Q: What does LAK with a full core hole on r2SCAN geometries give for an O atom (neighbours Zn at 1.98 Å (which has 4 O), Zn at 2.02 Å (4 O), Zn at 2.10 Å (3 O), Zn at 2.16 Å (4 O), Zn at 2.30 Å (4 O); 2.86 Å from the defect) at an O vacancy (charge 0; the missing O was bonded to 4 Zn; nearest metals Zn at 1.5 Å, Zn at 1.5 Å, Zn at 1.9 Å, Zn at 2.4 Å and Zn at 3.4 Å) in amorphous Ga-Zn oxide (Ga:Zn = 1:5) (1 eV broadening, energy scale calibrated to ZnO's measured peak) (remark: not checked against measurements; a learned potential made the glass)?
A: The maximum cross-section σ<sub>max</sub> of the 1st of 4 O K-edge absorption peaks is 0.87 Mb, the O K-edge absorption cross section at the 2nd of 4 peaks is 0.89 Mb, the absolute height of the 3rd of 4 oxygen K-edge absorption peaks is 0.45 Mb and the peak absorption cross section σ<sub>peak</sub> at the oxygen K edge (4th peak out of 4) is 0.34 Mb.

Q: What does r2SCAN with a full core hole give for an O atom (of a hydroxyl; neighbours Ga at 1.97 Å (which has 4 O), In at 2.21 Å (6 O), In at 2.42 Å (6 O); H at 0.995 Å; 1.0 Å from the defect) at interstitial H (charge +1; as a hydroxyl; nearest metals Ga at 2.3 Å, In at 2.6 Å, In at 2.6 Å, Ga at 2.7 Å and Ga at 2.7 Å) in amorphous In-Ga-O with In:Ga = 1:2 (1 eV broadening applied, energy calibrant: measured ZnO peak) (remark: not checked against measurements; a learned potential made the glass)?
A: The height of the only peak in the O K-edge absorption cross-section is 1.43 Mb.

Q: What does LAK with a full core hole on r2SCAN geometries give for an O atom (of a hydroxyl; neighbours In at 2.16 Å (which has 6 O), In at 2.25 Å (6 O), Zn at 2.26 Å (5 O), Zn at 2.45 Å (5 O); H at 0.969 Å; 0.97 Å from the defect) at interstitial H (charge +1; as a hydroxyl; nearest metals In at 2.5 Å, Zn at 2.5 Å, Zn at 2.7 Å, Zn at 2.7 Å and In at 2.7 Å) in amorphous InGaZnO4 (cooled at 270 K/ps) (1 eV broadening, energy scale calibrated to ZnO's measured peak) (remark: not checked against measurements; a learned potential made the glass)?
A: The maximum cross-section σ<sub>max</sub> of the 1st of 2 O K-edge absorption peaks is 1.40 Mb and the O K-edge absorption cross section at the 2nd of 2 peaks is 0.84 Mb.

Task: estimate the r2SCAN with a full core hole result for an O atom (neighbours Zn at 1.94 Å (which has 4 O), Zn at 2.05 Å (4 O), In at 2.16 Å (6 O), In at 2.33 Å (6 O)) in amorphous In-Zn oxide (In:Zn = 2:1) (defect-free, quenched sample 1, 1 eV broadening, energy scale calibrated to ZnO's measured peak) (remark: not checked against measurements; a learned potential made the glass).
Answer: height of the only peak in the O K-edge absorption cross-section 1.06 Mb

Task: estimate the r2SCAN with a full core hole result for an O atom (neighbours Zn at 1.99 Å (which has 4 O), Zn at 1.99 Å (4 O), In at 2.16 Å (5 O), In at 2.17 Å (6 O)) in amorphous In-Zn-O with In:Zn = 1:1 (undefected host, quenched structure no. 6, broadening width 1 eV, energies corrected to reproduce the experimental peak in ZnO) (remark: not checked against measurements; a learned potential made the glass).
Answer: maximum cross-section σ<sub>max</sub> of the 1st of 2 O K-edge absorption peaks 0.98 Mb and O K-edge absorption cross section at the 2nd of 2 peaks 0.82 Mb

Task: estimate the r2SCAN with half a core hole result for an O atom (neighbours Ga at 1.86 Å (which has 4 O), Zn at 1.99 Å (4 O), Zn at 2.09 Å (4 O), In at 2.18 Å (6 O)) in a-In–Ga–Zn–O with cation ratio In:Ga:Zn = 2:1:3 (undefected host, quenched structure no. 7, broadening width 1 eV, energies corrected to reproduce the experimental peak in ZnO) (remark: not checked against measurements; a learned potential made the glass).
Answer: maximum cross-section σ<sub>max</sub> of the 1st of 2 O K-edge absorption peaks 1.41 Mb and O K-edge absorption cross section at the 2nd of 2 peaks 1.28 Mb

Task: estimate the r2SCAN with a full core hole result for an O atom (neighbours Zn at 1.93 Å (which has 4 O), Zn at 1.94 Å (4 O), Zn at 1.99 Å (4 O), Zn at 2.00 Å (4 O)) in amorphous In-Zn-O with In:Zn = 1:2 (undefected host, quenched structure no. 6, broadening width 1 eV, energies corrected to reproduce the experimental peak in ZnO) (remark: not checked against measurements; a learned potential made the glass).
Answer: maximum cross-section σ<sub>max</sub> of the 1st of 2 O K-edge absorption peaks 0.99 Mb and O K-edge absorption cross section at the 2nd of 2 peaks 1.09 Mb

Task: estimate the LAK with a full core hole on r2SCAN geometries result for an O atom (neighbours Ga at 1.93 Å (which has 4 O), Ga at 1.94 Å (4 O), In at 2.33 Å (5 O), In at 2.41 Å (5 O); 2.8 Å from the defect) at an O vacancy (charge +2; the missing O was bonded to 3 Ga; nearest metals Ga at 1.7 Å, Ga at 2.3 Å, Ga at 2.3 Å, Ga at 3.4 Å and Ga at 3.6 Å) in a-In–Ga–Zn–O with cation ratio In:Ga:Zn = 1:4:1 (1 eV broadening applied, energy calibrant: measured ZnO peak) (remark: not checked against measurements; a learned potential made the glass).
Answer: maximum cross-section σ<sub>max</sub> of the 1st of 3 O K-edge absorption peaks 1.40 Mb, O K-edge absorption cross section at the 2nd of 3 peaks 0.59 Mb and absolute height of the 3rd of 3 oxygen K-edge absorption peaks 0.36 Mb

Q: What does r2SCAN with half a core hole give for an O atom (neighbours Ga at 1.82 Å (which has 4 O), Zn at 1.94 Å (4 O), Zn at 1.96 Å (4 O)) in amorphous Ga-Zn-O with Ga:Zn = 1:2 (undefected host, quenched structure no. 4, broadening width 1 eV, energies corrected to reproduce the experimental peak in ZnO) (remark: not checked against measurements; a learned potential made the glass)?
A: The maximum cross-section σ<sub>max</sub> of the 1st of 2 O K-edge absorption peaks is 0.96 Mb and the O K-edge absorption cross section at the 2nd of 2 peaks is 1.09 Mb.

Task: estimate the r2SCAN with half a core hole result for an O atom (neighbours Ga at 1.84 Å (which has 4 O), Ga at 2.05 Å (5 O), Zn at 2.14 Å (5 O), Zn at 2.34 Å (4 O)) in a-In–Ga–Zn–O with cation ratio In:Ga:Zn = 2:3:1 (undefected host, quenched structure no. 3, broadening width 1 eV, energies corrected to reproduce the experimental peak in ZnO) (remark: not checked against measurements; a learned potential made the glass).
Answer: maximum cross-section σ<sub>max</sub> of the 1st of 2 O K-edge absorption peaks 1.57 Mb and O K-edge absorption cross section at the 2nd of 2 peaks 0.64 Mb

Q: What does LAK with a full core hole on r2SCAN geometries give for an O atom (neighbours Ga at 1.85 Å (which has 5 O), Ga at 1.97 Å (5 O), Zn at 2.00 Å (5 O)) in amorphous Ga-Zn-O with Ga:Zn = 1:1 (undefected host, quenched structure no. 5, broadening width 1 eV, energies corrected to reproduce the experimental peak in ZnO) (remark: not checked against measurements; a learned potential made the glass)?
A: The maximum cross-section σ<sub>max</sub> of the 1st of 3 O K-edge absorption peaks is 0.95 Mb, the O K-edge absorption cross section at the 2nd of 3 peaks is 0.73 Mb and the absolute height of the 3rd of 3 oxygen K-edge absorption peaks is 0.41 Mb.

Task: estimate the r2SCAN with a full core hole result for an O atom (neighbours Ga at 1.80 Å (which has 4 O), Ga at 1.87 Å (4 O), Ga at 2.17 Å (5 O)) in amorphous Ga-Zn-O with Ga:Zn = 5:1 (undefected host, quenched structure no. 5, broadening width 1 eV, energies corrected to reproduce the experimental peak in ZnO) (remark: not checked against measurements; a learned potential made the glass).
Answer: maximum cross-section σ<sub>max</sub> of the 1st of 4 O K-edge absorption peaks 1.17 Mb, O K-edge absorption cross section at the 2nd of 4 peaks 0.81 Mb, absolute height of the 3rd of 4 oxygen K-edge absorption peaks 0.83 Mb and peak absorption cross section σ<sub>peak</sub> at the oxygen K edge (4th peak out of 4) 0.44 Mb

Q: What does r2SCAN with a full core hole give for an O atom (neighbours Zn at 1.89 Å (which has 3 O), Zn at 2.06 Å (4 O), Zn at 2.06 Å (4 O), In at 2.25 Å (5 O); 1.57 Å from the defect) at an O vacancy (charge +2; the missing O was bonded to 1 In and 3 Zn; nearest metals Zn at 2.1 Å, Zn at 2.1 Å, In at 2.5 Å, Zn at 2.8 Å and In at 3.3 Å) in amorphous In-Zn oxide (In:Zn = 1:3) (1 eV broadening, energy scale calibrated to ZnO's measured peak) (remark: not checked against measurements; a learned potential made the glass)?
A: The maximum cross-section σ<sub>max</sub> of the 1st of 4 O K-edge absorption peaks is 1.27 Mb, the O K-edge absorption cross section at the 2nd of 4 peaks is 0.78 Mb, the absolute height of the 3rd of 4 oxygen K-edge absorption peaks is 0.45 Mb and the peak absorption cross section σ<sub>peak</sub> at the oxygen K edge (4th peak out of 4) is 0.49 Mb.

Task: estimate the LAK with a full core hole on r2SCAN geometries result for an O atom (neighbours Ga at 1.85 Å (which has 4 O), In at 2.08 Å (5 O), In at 2.31 Å (5 O); 2.19 Å from the defect) at an O vacancy (charge +2; the missing O was bonded to 2 In and 2 Ga; nearest metals In at 2.1 Å, Ga at 2.2 Å, In at 2.2 Å, Ga at 2.5 Å and Ga at 3.7 Å) in amorphous In-Ga-O with In:Ga = 2:1 (1 eV broadening applied, energy calibrant: measured ZnO peak) (remark: not checked against measurements; a learned potential made the glass).
Answer: maximum cross-section σ<sub>max</sub> of the 1st of 3 O K-edge absorption peaks 0.88 Mb, O K-edge absorption cross section at the 2nd of 3 peaks 0.78 Mb and absolute height of the 3rd of 3 oxygen K-edge absorption peaks 0.37 Mb

Task: estimate the r2SCAN with a full core hole result for an O atom (neighbours In at 2.09 Å (which has 6 O), In at 2.12 Å (6 O), In at 2.16 Å (6 O), In at 2.26 Å (6 O)) in In<sub>2</sub>O<sub>3</sub> (amorphous) (undefected host, quenched structure no. 6, broadening width 1 eV, energies corrected to reproduce the experimental peak in ZnO) (remark: not checked against measurements; a learned potential made the glass).
Answer: maximum cross-section σ<sub>max</sub> of the 1st of 2 O K-edge absorption peaks 1.04 Mb and O K-edge absorption cross section at the 2nd of 2 peaks 0.89 Mb

Q: What does r2SCAN with half a core hole give for an O atom (neighbours Ga at 1.85 Å (which has 4 O), Ga at 1.87 Å (4 O), Ga at 2.20 Å (5 O), Zn at 2.28 Å (6 O)) in amorphous Ga-Zn-O with Ga:Zn = 2:1 (undefected host, quenched structure no. 1, broadening width 1 eV, energies corrected to reproduce the experimental peak in ZnO) (remark: not checked against measurements; a learned potential made the glass)?
A: The height of the only peak in the O K-edge absorption cross-section is 1.23 Mb.